DFT results

At the rVV10 level, C5H5BrClN (space group Pca2_1) (at 1.5 GPa) (remark: without LO-TO splitting) shows a highest phonon wavenumber at q = 0 (without LO–TO splitting) of 3162 cm^-1.